r2SCAN with semicore states run on low-density non-crystalline InGaZnO₄ (mass density 5.53 g/cm³), Ga atom (bonded to 6 O at 1.85 to 2.31 Å), quenched structure 7, no defects (remark: such values missed their lab check; a learned potential made the glass; the sign means little, as η is near 1) finished: quadrupole interaction constant C_Q of the ⁷¹Ga nucleus = 32.9 MHz
r²SCAN run on Ga₂O₃ (amorphous), Ga atom (bonded to 4 O; 3.80 Å from the defect) at an O vacancy holding one H (charge +1; as H on metal; the missing O was bonded to 3 Ga; nearest metals Ga at 1.7 Å, Ga at 2.0 Å, Ga at 2.0 Å, Ga at 2.9 Å and Ga at 3.1 Å) (remark: such values missed their lab check; a learned potential made the glass; the sign means little, as η is near 1) finished: quadrupole interaction constant C_Q of the ⁷¹Ga nucleus = -2.8 MHz, EFG tensor asymmetry = 0.93